DFT results

Calculations on Hf4Fe2IrRh (space group P4/mmm, tetragonal) with GGA-PBEsol yield a mean density of states in a window of roughly ±0.2 eV centred on E_F of 0.605 states/eV per atom, a spin polarization near the Fermi level of 37.69 % and a highest spin magnetic moment among all atomic sites of 1.172 μB. Calculations on In2O2Te (space group I4/mmm) with SCAN+rVV10 yield a mean density of states in a window of roughly ±0.2 eV centred on E_F of 0.183 states/eV per atom. Calculations on Cu7Cd (space group Fm-3m, cubic) (at 10 gigapascals) with optB88-vdW yield a mean density of states in a window of roughly ±0.2 eV centred on E_F of 0.301 states/eV per atom. With HSEsol, we obtain for W3Mo4 (space group I4/mmm, tetragonal) (remark: doubtful) a mean density of states in a window of roughly ±0.2 eV centred on E_F of 0.431 states/eV per atom. Calculations on HfTa3C3Si (space group R3m, rhombohedral) with r2SCAN+SOC yield a mean density of states in a window of roughly ±0.2 eV centred on E_F of 0.461 states/eV per atom. With r2SCAN meta-GGA, we obtain for NiPtBi3 (space group P21/m, monoclinic) (uniaxially strained by +1.5% along [001]) a mean density of states in a window of roughly ±0.2 eV centred on E_F of 0.462 states/eV per atom. With r2SCAN meta-GGA, we obtain for Ta8Ni (space group I4/mmm, tetragonal) a mean density of states in a window of roughly ±0.2 eV centred on E_F of 0.802 states/eV per atom. With HSE06 hybrid DFT, we obtain for Ag7Ge (space group Fm-3m, cubic) (biaxial ε_∥ = +0.5%, (001) plane) a mean density of states in a window of roughly ±0.2 eV centred on E_F of 0.305 states/eV per atom. Calculations on SrLi2Au2Al2 (space group R-3m, rhombohedral) with GGA-PBEsol yield a mean density of states in a window of roughly ±0.2 eV centred on E_F of 0.444 states/eV per atom, a second-order elastic constant C11 of 113.0 GPa, a second-order elastic constant C12 of 56.59 GPa, a second-order elastic constant C13 of 20.95 GPa, a second-order elastic constant C33 of 33.76 GPa and a second-order elastic constant C44 of -6.38 GPa. With MGGAC, we obtain for Ta3W (space group Immm, orthorhombic) (+5.4% shear deformation between [100] and [010]) a mean density of states in a window of roughly ±0.2 eV centred on E_F of 0.868 states/eV per atom and a ⟨v_F⟩ of 4.998 10⁵ m/s. With MGGAC, we obtain for CrCd3Te4 (space group P-43m, cubic) (in the unit cell of CrCu3Te4) a mean density of states in a window of roughly ±0.2 eV centred on E_F of 0.395 states/eV per atom, a spin polarization near the Fermi level of 95.57 % and a highest spin magnetic moment among all atomic sites of 4.041 μB. Calculations on AgCuCoSn (space group Pmmm, orthorhombic) (+3% shear deformation between [010] and [100]) with optB88-vdW yield a mean density of states in a window of roughly ±0.2 eV centred on E_F of 0.729 states/eV per atom, a ⟨v_F⟩ of 3.305 10⁵ m/s, a strain energy per atom of 3.526 meV per atom and a σ_shear of 2.390 GPa. With DFT-LDA, we obtain for CdPbPSb (space group I212121) a mean density of states in a window of roughly ±0.2 eV centred on E_F of 0.112 states/eV per atom. With r2SCAN meta-GGA, we obtain for MoRh8 (space group I4/mmm, tetragonal) (biaxial ε_∥ = -1%, (001) plane) a mean density of states in a window of roughly ±0.2 eV centred on E_F of 0.939 states/eV per atom, a strain energy per atom of 4.296 meV per atom and a half-trace of the in-plane stress tensor (compression negative) of -4.694 GPa. Calculations on Sr2AuAl (space group R3m, rhombohedral) (in the unit cell of Sr2RhAl) with HSE06 hybrid DFT yield a mean density of states in a window of roughly ±0.2 eV centred on E_F of 0.822 states/eV per atom and a ⟨v_F⟩ of 4.138 10⁵ m/s. With GGA-PBEsol, we obtain for Hf2MnS4 (space group C2/m, monoclinic) a mean density of states in a window of roughly ±0.2 eV centred on E_F of 0.374 states/eV per atom, a spin polarization near the Fermi level of -18.58 % and a highest spin magnetic moment among all atomic sites of 3.510 μB. With PBEsol+SOC, we obtain for CrMn2Pd (space group Fm-3m, cubic) (remark: doubtful) a mean density of states in a window of roughly ±0.2 eV centred on E_F of 1.140 states/eV per atom, a highest spin magnetic moment among all atomic sites of 3.221 μB and a maximum absolute m_orb over all atomic sites of 0.025 μB. Calculations on Rb2Sc2P2S (space group I4/mmm) with LAK yield a mean density of states in a window of roughly ±0.2 eV centred on E_F of 0.246 states/eV per atom. With r2SCAN meta-GGA, we obtain for Fe3Ag5CoNi (space group Pm) a mean density of states in a window of roughly ±0.2 eV centred on E_F of 0.619 states/eV per atom, a spin polarization near the Fermi level of -61.96 % and a highest spin magnetic moment among all atomic sites of 3.115 μB. Calculations on Ru4Cu (space group I4/m, tetragonal) with MS-B86bl yield a mean density of states in a window of roughly ±0.2 eV centred on E_F of 1.211 states/eV per atom. With r2SCAN meta-GGA, we obtain for BaSrHg2Sb2 (space group P-3m1, trigonal) (at 4 gigapascals) a mean density of states in a window of roughly ±0.2 eV centred on E_F of 0.290 states/eV per atom. Calculations on ordered SrZn1.5Cd2.5 (space group P-4m2, tetragonal) with HSE06 hybrid DFT yield a mean density of states in a window of roughly ±0.2 eV centred on E_F of 0.438 states/eV per atom. Calculations on In2AsAl2P5 (space group I-4m2, tetragonal) with r2SCAN meta-GGA yield a mean density of states in a window of roughly ±0.2 eV centred on E_F of 0.089 states/eV per atom. Calculations on an atomically thin sheet of ReMoTe4 with rSCAN yield a mean density of states in a window of roughly ±0.2 eV centred on E_F of 0.315 states/eV per atom.